Formula & Space group & Case & Functional & Remark & Enthalpy of formation [eV/atom] \\
\hline
KMg$_4$Sb$_3$ & R-3m, no. 166 & - & PBEsol & - & -0.45 \\
CoCu$_3$In$_2$ & Cm, no. 8 & - & PBEsol & - & 0.14 \\
Hf$_2$N$_2$Se & P-3m1, no. 164 & - & HSE06 & - & -1.86 \\
Cs$_4$Sr$_2$Cl$_4$IBr$_3$ & Amm2, no. 38 & - & rSCAN & doubtful: it includes the strain energy of another functional's geometry & -2.36 \\
SrOsFeO6 & P-31m & - & r²SCAN & not the ground state; doubtful: it includes the strain energy of another functional's geometry & -1.64 \\
Lu2AsTe & P-6m2 & - & r²SCAN & - & -1.50 \\
Mn$_3$Co$_4$Si & I4/mmm, no. 139 & - & LDA & - & -0.14 \\
Sc2TiN3 & P-3m1 & - & LAK & doubtful: it includes the strain energy of another functional's geometry & -2.02 \\
W3TiC2Ge2 & P3m1 & - & LDA & - & -0.25 \\
LaCdIn & P63mc & - & r²SCAN & - & -0.63 \\
MgMnBr$_6$ & P312, no. 149 & - & WC & - & -0.94 \\
Zr$_4$IrRhCo$_2$ & Amm2, no. 38 & - & vdW-DF-cx & doubtful: it includes the strain energy of another functional's geometry & -0.57 \\
TaNbAsO$_7$F & Amm2, no. 38 & - & rMS-RPBEl & - & -2.03 \\
Ti2VSi2 & P4/mbm & - & r²SCAN & - & -0.74 \\
TaCu$_2$ & Fmmm, no. 69 & - & MACE-MPA-0 (machine-learned potential) & - & 0.08 \\
HfZn3AlGa2 & C2/c & - & PET-MAD-S 1.6 (machine-learned potential) & - & -0.17 \\
ZrTaV$_4$ & I2$_1$2$_1$2$_1$, no. 24 & - & PBEsol & - & -0.02 \\
Fe$_3$Pt$_2$Pd$_5$ & P4/mmm, no. 123 & - & HSE06 & doubtful: it includes the strain energy of another functional's geometry & -0.29 \\
Rh$_2$Cu$_2$Zn & R-3m, no. 166 & - & HSE06 & - & -0.01 \\
NiCu2Sn4 & R-3m & - & MS0 & doubtful: it includes the strain energy of another functional's geometry & -0.11 \\
Zr$_5$S$_4$Se$_6$ & C2/m, no. 12 & - & LDA & doubtful: it includes the strain energy of another functional's geometry & -1.58 \\
C$_{10}$H$_8$BrN$_3$O$_2$ & P2$_1$/m, no. 11 & - & HSE06+D3(BJ) & doubtful: it includes the strain energy of another functional's geometry & -0.04 \\
In$_2$AsP & Imma, no. 74 & - & HSE06 & doubtful: it includes the strain energy of another functional's geometry & -0.04 \\
InBi & P42/mnm & - & PET-MAD-S 1.6+D3(BJ) (machine-learned potential) & - & 0.02 \\
Ti$_4$C$_2$AsSe & P-6m2, no. 187 & - & PET-MAD-S 1.6 (machine-learned potential) & - & -1.17 \\
Zn$_2$SnAs$_3$ & Cm, no. 8 & atomic ordering with Cm symmetry & MACE-MPA-0 (machine-learned potential) & - & -0.13 \\
RhPtCuAl$_3$ & Pmm2, no. 25 & - & PET-OMat-S (machine-learned potential) & - & -0.29 \\
TaWNiAl & F-43m, no. 216 & - & PBEsol & - & 0.00 \\
HfTiMoPd & P4mm, no. 99 & - & PET-OMat-S (machine-learned potential) & - & -0.43 \\
Sr2Ca2Sb2Se & I4/mmm & - & rSCAN & - & -1.44 \\
SrBaO$_4$ & C2/m, no. 12 & - & r²SCAN & - & -2.13 \\
CsAgBr$_2$I & I4/mmm, no. 139 & - & PET-OMAD-S (machine-learned potential) & - & -0.97 \\